According to PBEsol ΔSCF on r²SCAN geometries, substitutional Al on the B site neighboring substitutional Si on the B site in h-BN [P6_3/mmc] (at the measured lattice, charge +1, atom: N with 1 B at 1.41 Å, 1 Si at 1.63 Å and 1 Al at 1.77 Å, 1.6 Å from the defect) (remark: such values missed their lab check) has a N 1s BE shift vs. pristine crystal of -0.33 eV.